crystal	space group	theory	result
Ni7P3	R-3	r2SCAN meta-GGA	product of resistivity and electron mean free path along the least favourable axis 20.6 ×10⁻¹⁶ Ω m²
ScMg3Pt3	Cmmm	r2SCAN meta-GGA	imaginary part of the dielectric constant due to interband transitions at 0.5 eV 73; imaginary part of the dielectric constant due to interband transitions at 0.75 eV 48; imaginary part of the dielectric constant due to interband transitions at 1 eV 35; imaginary part of the dielectric constant due to interband transitions at 1.25 eV 28; imaginary part of the dielectric constant due to interband transitions at 1.5 eV 22; imaginary part of the dielectric constant due to interband transitions at 2 eV 12
Ti3NbS8	R-3m	r2SCAN+rVV10	average Bader charge of Ti 1.83 e; average Bader charge of Nb 1.97 e; average Bader charge of S -0.93 e
Cu15Ga4Si	P4/mmm	r2SCAN meta-GGA	reflectivity at 450 nm 61 %; reflectivity at 550 nm 69 %; reflectivity at 633 nm 70 %; reflectivity at 650 nm 71 %